DFT results

rVV10 gives Al2Ru (P-3m1, No. 164) (constrained to the CoAl2 lattice) (remark: doubtful: differences from other cells or methods may come from unequal k-meshes, smearings or other settings; without LO-TO splitting) a top optical phonon of 416 cm⁻¹. PET-MAD-S 1.6 (machine-learned potential) predicts that La4SbP3 (Pm-3m, No. 221) has a shear modulus (Hill average) of 42.77 GPa, a Young's modulus (Hill average) of 103.3 GPa, an elastic constant C11 of 150.0 GPa, an elastic constant C12 of 13.15 GPa, an elastic constant C44 of 30.92 GPa and a Poisson's ratio (Hill average) of 0.207.